AlSiPN4 (P21/m) was studied in DD-r²SCANH, where its theoretical band-gap energy equals 4.90 eV.
Within HSE06, triclinic Ga2Al3SeI9 (P1) is found to have a theoretical band-gap energy of 4.01 eV.
Tl4CdZn5Te8 (C2) was studied in r2SCAN, where its theoretical band-gap energy equals 1.54 eV.
SrCa2Sn3N6 (P-3m1) was studied in HSE06, where its theoretical band-gap energy equals 2.64 eV.
Within HSE06, cubic Na3Sc2V3O12 (Ia-3d) is found to have a theoretical band-gap energy of 4.80 eV.
Within r2SCAN, trigonal ZnBe2V2O8 (P-3) is found to have a theoretical band-gap energy of 3.57 eV.
Na2CdBr4 (Pbam) was studied in DD-r²SCANH with spin-orbit coupling, where its theoretical band-gap energy equals 5.47 eV.
Within HSE06, rhombohedral K4CaI6 (R-3c) is found to have a theoretical band-gap energy of 4.82 eV.
Within HSE06, InAlTe2I2 (Pc) is found to have a theoretical band-gap energy of 2.11 eV.
tetragonal MgAl2Se4 (I-4) was studied in DD-r²SCANH with spin-orbit coupling, where its theoretical band-gap energy equals 4.36 eV.
monoclinic Pd3SnO8 (C2/m) was studied in HSE06, where its theoretical band-gap energy equals 2.83 eV.
Within r2SCAN, tetragonal ScNb4C4H (I4/m) is found to have a theoretical band-gap energy of 0.00 eV.
In experiments on BN (P63/mmc), the band gap is 6.4 eV (hexagonal, approximate). Within r2SCAN, hexagonal boron nitride (P6_3/mmc) is found to have a theoretical band-gap energy of 4.42 eV.
Within r2SCAN, trigonal KSrAg2Sb2 (P-3m1) is found to have a theoretical band-gap energy of 0.00 eV.
Within r²SCAN+rVV10, triclinic GaAl(H2S)BrCl5·H2O (P-1) is found to have a theoretical band-gap energy of 4.66 eV.
orthorhombic Ho2HfO2N2 (Pbam) was studied in HSE06 (remark: 4f levels left out), where its theoretical band-gap energy equals 1.94 eV.
Within HSE06, orthorhombic NaInSb3As (Pnma) is found to have a theoretical band-gap energy of 0.71 eV.
In experiments on AgF (rocksalt, Fm-3m), the band gap is 2.8 eV (indirect). AgF (Pm-3m) was studied in HSE06, where its theoretical band-gap energy equals 1.30 eV.
Within HSE06, monoclinic LiAg2SbO4 (P2/m) is found to have a theoretical band-gap energy of 1.73 eV.
HgZnBe2Te4 (I-4) was studied in DD-r²SCANH with spin-orbit coupling, where its theoretical band-gap energy equals 1.96 eV.
Within HSE06, phenacite-type germanium nitride is found to have a theoretical band-gap energy of 3.74 eV.
Within an optimally tuned hybrid with spin-orbit coupling, monoclinic BaSrPH (P2_1/c) is found to have a theoretical band-gap energy of 2.24 eV.
Within r2SCAN, ScHfMn2Co4 (P4/mmm) is found to have a theoretical band-gap energy of 0.00 eV.
Within r2SCAN, YTh4N5 (R-3m) is found to have a theoretical band-gap energy of 0.00 eV.